Simulation summary

formula	space group	case	method	remark	result
wurtzite GaN	P63mc	P on N's site next to interstitial F, net spin 1 μB at charge +2 and 0 μB at charge +1, in a metastable form at charge +1	HSE06 + one-dimensional multiphonon theory	it has rearranged away from the named sites; one charge is never the lowest (negative U); other routes probably dominate; depends on where the coupling is taken; such values missed their lab check badly, and real capture can be far faster	direct non-radiative multiphonon capture cross-section for electrons at 300 K, defect initially in charge state +2 7.5e-19 cm²; direct non-radiative multiphonon capture cross-section for electrons at 150 K, defect initially in charge state +2 5.2e-19 cm²; direct non-radiative multiphonon capture cross-section for electrons at 450 K, defect initially in charge state +2 1.6e-18 cm²; C$_{n}$ (300 K, direct multiphonon capture, defect charge q = +2 before capture) 1.9e-11 cm³/s; activation energy of the electron capture cross-section near 300 K, charge state +2 0.03 eV
anatase TiO$_{2}$	-	nitrogen-on-oxygen substitution (N$_{\mathrm{O}}$), net spin 1 μB at charge 0 and 0 μB at charge -1	HISS + one-dimensional multiphonon theory with HSE06 coupling	one charge is never the lowest (negative U); other routes probably dominate; depends on where the coupling is taken; such values missed their lab check badly, and real capture can be far faster	direct non-radiative multiphonon capture cross-section for electrons at 300 K, defect initially in charge state 0 4.3e-19 cm²
zinc-blende SiC	-	manganese-on-silicon substitution (Mn$_{\mathrm{Si}}$), net spin 3 μB at charge 0 and 4 μB at charge -1	HSE06 + one-dimensional multiphonon theory	the carrier changes its orbital on the way; from an extrapolated curve; other routes probably dominate; such values missed their lab check badly, and real capture can be far faster	σ$_{p}$(T = 300 K) for direct multiphonon capture of a hole at a defect of charge -1 6.4e-21 cm²; σ$_{p}$(T = 150 K) for direct multiphonon capture of a hole at a defect of charge -1 6.3e-21 cm²; σ$_{p}$(T = 450 K) for direct multiphonon capture of a hole at a defect of charge -1 1.4e-20 cm²; direct multiphonon hole capture coefficient at 300 K for the defect in charge state -1 5.7e-14 cm³/s; local Arrhenius activation energy of the cross-section for capturing a hole at charge -1, near 300 K 0.03 eV
zinc-blende GaP	-	platinum-on-gallium substitution (Pt$_{\mathrm{Ga}}$), net spin 1 μB at charge 0 and 0 μB at charge -1	HSE06 + one-dimensional multiphonon theory	the spin is unsure; a lower electronic state was found; from an extrapolated curve; other routes probably dominate; such values missed their lab check badly, and real capture can be far faster	σ$_{p}$(T = 300 K) for direct multiphonon capture of a hole at a defect of charge -1 6.8e-20 cm²; σ$_{p}$(T = 150 K) for direct multiphonon capture of a hole at a defect of charge -1 2.1e-22 cm²; σ$_{p}$(T = 450 K) for direct multiphonon capture of a hole at a defect of charge -1 2.3e-18 cm²; direct multiphonon hole capture coefficient at 300 K for the defect in charge state -1 9.8e-13 cm³/s; local Arrhenius activation energy of the cross-section for capturing a hole at charge -1, near 300 K 0.23 eV
wurtzite AlN	P63mc	Pt on Al's site, net spin 2 μB at charge +1 and 3 μB at charge 0	HSE06 + one-dimensional multiphonon theory	from an extrapolated curve; depends on where the coupling is taken; such values missed their lab check badly, and real capture can be far faster	σ$_{p}$(T = 300 K) for direct multiphonon capture of a hole at a defect of charge 0 1e-16 cm²; σ$_{p}$(T = 150 K) for direct multiphonon capture of a hole at a defect of charge 0 6e-17 cm²; σ$_{p}$(T = 450 K) for direct multiphonon capture of a hole at a defect of charge 0 1.9e-16 cm²; direct multiphonon hole capture coefficient at 300 K for the defect in charge state 0 9.4e-10 cm³/s; local Arrhenius activation energy of the cross-section for capturing a hole at charge 0, near 300 K 0.03 eV
α-Al$_{2}$O$_{3}$	R-3c	molybdenum in an interstitial position (Mo$_{\mathrm{i}}$), net spin 2 μB at charge +2 and 1 μB at charge +1	r2SCAN + one-dimensional multiphonon theory with HSE06 coupling	from an extrapolated curve; other routes probably dominate; such values missed their lab check badly, and real capture can be far faster	direct non-radiative multiphonon capture cross-section for electrons at 300 K, defect initially in charge state +2 3.3e-19 cm²
periclase (MgO)	-	manganese-on-magnesium substitution (Mn$_{\mathrm{Mg}}$), net spin 4 μB at charge +1 and 5 μB at charge 0	HISS + one-dimensional multiphonon theory with HSE06 coupling	from an extrapolated curve; other routes probably dominate; such values missed their lab check badly, and real capture can be far faster	σ$_{p}$(T = 300 K) for direct multiphonon capture of a hole at a defect of charge 0 8.2e-22 cm²
HfZrO4	Pc	C on O's site, on the O site with 2 Hf + 2 Zr neighbours at a mean 2.19 Å, net spin 0 μB at charge +2 and 1 μB at charge +1, in a metastable form at charge +2	HSE06 + one-dimensional multiphonon theory	one charge is never the lowest (negative U); the host also self-traps holes; such values missed their lab check badly, and real capture can be far faster	σ$_{p}$(T = 300 K) for direct multiphonon capture of a hole at a defect of charge +1 1.4e-21 cm²; σ$_{p}$(T = 150 K) for direct multiphonon capture of a hole at a defect of charge +1 5.6e-23 cm²; σ$_{p}$(T = 450 K) for direct multiphonon capture of a hole at a defect of charge +1 1.6e-20 cm²; direct multiphonon hole capture coefficient at 300 K for the defect in charge state +1 1.1e-14 cm³/s; local Arrhenius activation energy of the cross-section for capturing a hole at charge +1, near 300 K 0.15 eV
rhombohedral LaAlO$_{3}$	-	aluminum vacancy (V$_{\mathrm{Al}}$), net spin 3 μB at charge +2 and 2 μB at charge +1	HISS + one-dimensional multiphonon theory with HSE06 coupling	the same atoms are lower as another defect; the spin is unsure; such values missed their lab check badly, and real capture can be far faster	σ$_{p}$(T = 300 K) for direct multiphonon capture of a hole at a defect of charge +1 2.7e-16 cm²
alpha-quartz SiO$_{2}$	-	pair made of an arsenic-on-silicon substitution and a carbon-on-oxygen substitution (As$_{\mathrm{Si}}$–C$_{\mathrm{O}}$), net spin 0 μB at charge -1 and 1 μB at charge -2, in a metastable form at charge -1	HSE06 + one-dimensional multiphonon theory	it has rearranged away from the named sites; one charge is never the lowest (negative U); the pair isn't bound at some charges; the carrier changes its orbital on the way; from an extrapolated curve; the repulsion is overstated; such values missed their lab check badly, and real capture can be far faster	direct non-radiative multiphonon capture cross-section for electrons at 300 K, defect initially in charge state -1 2e-24 cm²; direct non-radiative multiphonon capture cross-section for electrons at 450 K, defect initially in charge state -1 3.7e-22 cm²; C$_{n}$ (300 K, direct multiphonon capture, defect charge q = -1 before capture) 3.3e-17 cm³/s
CaF2	Fm-3m	Y on Ca's site, net spin 0 μB at charge +1 and 1 μB at charge 0	HSE06 + one-dimensional multiphonon theory	one charge is never the lowest (negative U); from an extrapolated curve; other routes probably dominate; such values missed their lab check badly, and real capture can be far faster	direct non-radiative multiphonon capture cross-section for electrons at 300 K, defect initially in charge state +1 3.3e-15 cm²; direct non-radiative multiphonon capture cross-section for electrons at 150 K, defect initially in charge state +1 5.3e-16 cm²; direct non-radiative multiphonon capture cross-section for electrons at 450 K, defect initially in charge state +1 9.1e-15 cm²; C$_{n}$ (300 K, direct multiphonon capture, defect charge q = +1 before capture) 5.1e-08 cm³/s; activation energy of the electron capture cross-section near 300 K, charge state +1 0.07 eV
monoclinic HfO2	P21/c	C on O's site next to Sn on Hf's site, on the O site with 3 Hf neighbours at a mean 2.08 Å, net spin 0 μB at charge +2 and 1 μB at charge +1, in a metastable form at charge +2	r2SCAN + one-dimensional multiphonon theory with HSE06 coupling	a lower electronic state was found; one charge is never the lowest (negative U); from an extrapolated curve; other routes probably dominate; such values missed their lab check badly, and real capture can be far faster	direct non-radiative multiphonon capture cross-section for electrons at 300 K, defect initially in charge state +2 3.2e-19 cm²
hexagonal La$_{2}$O$_{3}$	P-3m1	titanium-on-lanthanum substitution (Ti$_{\mathrm{La}}$), net spin 0 μB at charge -1 and 1 μB at charge -2	HSE06 + one-dimensional multiphonon theory	the spin is unsure; a lower electronic state was found; such values missed their lab check badly, and real capture can be far faster	direct non-radiative multiphonon capture cross-section for electrons at 300 K, defect initially in charge state -1 5.1e-18 cm²; direct non-radiative multiphonon capture cross-section for electrons at 150 K, defect initially in charge state -1 5.8e-19 cm²; direct non-radiative multiphonon capture cross-section for electrons at 450 K, defect initially in charge state -1 1.4e-17 cm²; C$_{n}$ (300 K, direct multiphonon capture, defect charge q = -1 before capture) 5.8e-11 cm³/s; activation energy of the electron capture cross-section near 300 K, charge state -1 0.07 eV
α-BeO	-	fluorine-on-oxygen substitution (F$_{\mathrm{O}}$), net spin 0 μB at charge +1 and 1 μB at charge 0	DD-r2SCAN + one-dimensional multiphonon theory with HSE06 coupling	one charge is never the lowest (negative U); the carrier changes its orbital on the way; from an extrapolated curve; other routes probably dominate; near or past the s-wave limit, so it only shows fast capture; such values missed their lab check badly, and real capture can be far faster	direct non-radiative multiphonon capture cross-section for electrons at 300 K, defect initially in charge state +1 2.3e-12 cm²
Si-I	-	pair made of nitrogen at a substitutional site and oxygen in an interstitial position (N$_{\mathrm{Si}}$–O$_{\mathrm{i}}$), net spin 0 μB at charge +1 and 1 μB at charge 0	r2SCAN + one-dimensional multiphonon theory with HSE06 coupling	the carrier changes its orbital on the way; such values missed their lab check badly, and real capture can be far faster	σ$_{p}$(T = 300 K) for direct multiphonon capture of a hole at a defect of charge 0 4.6e-17 cm²
tetragonal GeO$_{2}$	-	tantalum-on-germanium substitution (Ta$_{\mathrm{Ge}}$), net spin 0 μB at charge +1 and 1 μB at charge 0	DD-r2SCAN + one-dimensional multiphonon theory with HSE06 coupling	other routes probably dominate; such values missed their lab check badly, and real capture can be far faster	direct non-radiative multiphonon capture cross-section for electrons at 300 K, defect initially in charge state +1 4.3e-14 cm²